Simulation summary

rhombohedral ScNbN$_2$ (space group R$\bar{3}$m) by DFT-r2SCAN → energy of the chalcopyrite polymorph relative to this structure 365 meV/atom
β-KBiS$_2$ by DFT-r2SCAN → energy of the chalcopyrite polymorph relative to this structure 208 meV/atom